At the r²SCAN+rVV10 level, cubic Li2S (111) on tetragonal BaTiO3 (100), lattice match 3 shows a work of separation of 0.820 J/m², a shortest distance across of 1.93 Å and an interface dipole of -1.08 eV.
According to r²SCAN+rVV10, Pm-3m NiAl(110) on Fm-3m PaN(110) has a work of separation of 2.27 J/m², a shortest distance across of 2.09 Å and a contact potential of 2.12 eV.
At the r²SCAN+rVV10 level, orthorhombic PtO2 (100) on orthorhombic BaTiO3 (010) shows a work of separation of 1.82 J/m², a shortest distance across of 1.98 Å and an interface dipole of 1.96 eV.
At the r²SCAN+rVV10 level, Pm-3m SrTiO3(100) on R-3m NaInS2(10-14) shows a work of separation of 1.22 J/m², a shortest distance across of 2.47 Å and an interface dipole of 0.287 eV.
At the r²SCAN+rVV10 level, tetragonal AlInP2 (112) [zincblende (110)] on tetragonal Si3Ge (112) [diamond structure (110)] shows a work of separation of 2.56 J/m², a shortest distance across of 2.27 Å and an interface dipole of -0.329 eV.
According to r²SCAN+rVV10, fcc Ag (100) on WC-type MoP (10-10) has a work of separation of 1.85 J/m², a shortest distance across of 2.40 Å and a contact potential of -1.05 eV.
At the r²SCAN+rVV10 level, cubic CdS (110) on orthorhombic Si2CN4 (100) shows a work of separation of 0.645 J/m², a shortest distance across of 2.15 Å and an interface dipole of -0.278 eV.
According to r²SCAN+rVV10, hexagonal BeO (10-10) on orthorhombic SnS (100) has a work of separation of 0.395 J/m², a shortest distance across of 2.71 Å and an interface dipole of -0.288 eV.
According to r²SCAN+rVV10, the LiF (001) (rock salt type)/Mo (110) interface (remark: this method failed a lab check: a work of adhesion's change between two substrates) has a work of separation of 0.360 J/m², a work of adhesion (at most twice the metal's surface energy) of 0.361 J/m² and a contact angle of 153 degrees.
According to r²SCAN+rVV10, monoclinic ZrTe3 (001) on orthorhombic Zn2SnO4 (001) [spinel (100)] (remark: this method failed a lab check: work of separation) has a work of separation of 0.464 J/m².
At the r²SCAN+rVV10 level, Ni(001) on N-ended TaN(10−12) (tungsten carbide structure) shows a work of separation of 2.91 J/m², a work of adhesion (at most twice the metal's surface energy) of 2.91 J/m², a contact angle of 90.0 degrees and a spacing of 1.46 Å.
At the r²SCAN+rVV10 level, cubic GaN (110) on cubic La2Hf2O7 (110) shows a work of separation of 1.03 J/m², a shortest distance across of 1.88 Å and an interface dipole of 0.808 eV.
According to r²SCAN+rVV10, tetragonal ZnSiAs2 (110) on CdSb-type ZnAs (010) has a work of separation of 1.10 J/m², a shortest distance across of 2.32 Å and an interface dipole of 0.157 eV.
At the r²SCAN+rVV10 level, SiO2 (101) [P41212] on rhombohedral CdCl2 (0001) shows a work of separation of 1.08 J/m², a shortest distance across of 2.04 Å and an interface dipole of 3.25 eV.
According to r²SCAN+rVV10, trigonal Sb2Te (0001) on tetragonal SnO2 (101) (remark: this method failed a lab check: work of separation) has a work of separation of 0.631 J/m².
At the r²SCAN+rVV10 level, cubic AlP (110) on α-CdP2 (100) shows a work of separation of 1.13 J/m², a shortest distance across of 2.44 Å and an interface dipole of 0.810 eV.
At the r²SCAN+rVV10 level, rutile RuO2 (110) on α-MoB (001) shows a work of separation of 2.97 J/m², a shortest distance across of 1.38 Å and a contact potential of 0.789 eV.
At the r²SCAN+rVV10 level, Fm-3m ZrN(100) on Pm-3m LuMg(100) shows a work of separation of 2.18 J/m², a shortest distance across of 2.31 Å and a contact potential of -1.09 eV.
At the r²SCAN+rVV10 level, rhombohedral LaAlO3 (10-14) on cubic GaN (110) shows a work of separation of 2.29 J/m², a shortest distance across of 1.86 Å and an interface dipole of -1.07 eV.
At the r²SCAN+rVV10 level, cubic Ir (100) on orthorhombic SrHfO3 (101) (remark: this method failed a lab check: work of separation) shows a work of separation of 1.96 J/m².
According to r²SCAN+rVV10, P63/mmc Sr(10-10) on P213 PtAl(100) has a work of separation of 2.03 J/m², a shortest distance across of 2.86 Å and a contact potential of -1.91 eV.
At the r²SCAN+rVV10 level, Fm-3m Na2S(110) on Fm-3m Na2Te(110), fit 3 shows a work of separation of 0.394 J/m², a shortest distance across of 2.74 Å and an interface dipole of -0.0804 eV.
At the r²SCAN+rVV10 level, tetragonal GeO2 (100) on TiO2 (100) [P42/mnm] shows a work of separation of 2.66 J/m², a shortest distance across of 1.89 Å and an interface dipole of 0.965 eV.
According to r²SCAN+rVV10, the KMgF3 (110) (cubic perovskite type)/Hf (0001) interface (remark: this method failed a lab check: a work of adhesion's change between two substrates) has a work of separation of 1.00 J/m², a work of adhesion (at most twice the metal's surface energy) of 0.998 J/m² and a contact angle of 123 degrees.